Calculated properties

At the r²SCAN level, SrEr2Mg5 in P4/mmm shows a volume of 27.8 Å³ per atom. At the r2SCAN+rVV10 level, NaGeBr3 in R3c shows a volume of 31.1 Å³ per atom. According to r2SCAN+rVV10, BaSi3 in P63/mmc has a net moment of 0.00 μB per atom. At the r2SCAN, from the Fermi surface level, ZrRh in Pnma shows a mean plasma frequency of 3.09 eV. According to r2SCAN+rVV10, Hg(CN)2 in I-42d has a lowest optical vibration at Γ of 37 cm⁻¹ and a highest vibration at Γ, with the longitudinal shift of 2259 cm⁻¹. At the r²SCAN level, PbTaSeS in P3m1 shows an energy of formation of -0.88 eV per atom. Measurements on BaCN2 (orthorhombic, Pn21a or Pnma) find a density of 3.11 g/cm³ (single crystal, X-ray density, X-ray diffraction). According to r2SCAN+rVV10, tetragonal BaCN2 has a density of 4.59 g/cm³, an energy above competing phases of -432 meV/atom and a cohesive energy of 5.87 eV/atom. According to anisotropic Eliashberg theory in PBEsol, PdBiPo in P213 has a superconducting temperature by anisotropic Eliashberg theory of 0.2 K. According to r2SCAN+rVV10, Mg3PbSe in R-3m has a volume of 25.9 Å³ per atom. At the r2SCAN, from the optical spectrum level, YBiTe2 in Cmcm shows a plasma energy of the free electrons of 2.61 eV. According to r²SCAN, ZrTi2Ga4 in I4/mmm has a volume of 16.5 Å³ per atom. According to r2SCAN+rVV10, KCrTe in P4/nmm has a volume of 28.8 Å³ per atom. At the HSE06 level, PbTeO3 in P41 shows a computed band gap of 3.73 eV. According to r²SCAN, SrIn3 in Pm-3m has a net moment of 0.00 μB per atom. At the HSE06 level, Li2ZnGeS4 in Pmn21 shows a net moment of 0.00 μB per atom. According to r²SCAN, Na3HO in Pm-3m has a density of 1.65 g/cm³, an energy above competing phases of 110 meV/atom and a cohesive energy of 2.50 eV/atom. According to r²SCAN, Ti2CO2 in R-3m (temperature: 600, doping: 20) has a ratio of the best axis's power factor to that of a mix of grains, with electrons of 1.49. At the r²SCAN level, LuAsO4 in Cmcm shows a density of 6.15 g/cm³ and an energy above competing phases of 99 meV/atom. At the PBEsol level, NaLi2PdAg2 in P4/mmm shows a volume of 15.9 Å³ per atom. At the HSE06 with spin-orbit coupling level, PbBi2PdSe4 in R-3m shows a band gap by HSE06 with spin-orbit coupling of 0.00 eV, an inversion energy by HSE06 (negative if inverted) of -0.50 eV and a topological band gap by HSE06 of 0.00 eV. At the at 1550 nm, r2SCAN carried to HSE06's gap by Miller's rule level, CsSrBiCl6 in P312 shows a d for like polarisations at 1550 nm in the best direction of 0.19 pm/V, a powder's d at 1550 nm of 0.13 pm/V, a phase-matched d²/n³ at 1550 nm of 0.01 pm²/V² and a largest phase-matched effective d at 1550 nm of 0.16 pm/V. According to HSE06, RuSi4P4 in P1 has a computed least direct gap of 2.43 eV. According to r2SCAN+rVV10, ScZn12 in I4/mmm has a spin polarisation of the current, negative for the minority spin of 0.0 %, a root-mean-square Fermi velocity of 10.16 10⁵ m/s, a lowest plasma frequency of any direction of 5.08 eV, a resistivity times mean free path of 15.5 10⁻¹⁶ Ω m², a resistivity times mean free path, along the best axis of 10.9 10⁻¹⁶ Ω m² and a resistivity times mean free path, along the worst axis of 19.8 10⁻¹⁶ Ω m². At the r2SCAN+rVV10 level, Na3TlF6 in R3 shows a density of 4.59 g/cm³, an energy above competing phases of 15 meV/atom and a cohesive energy of 3.74 eV/atom.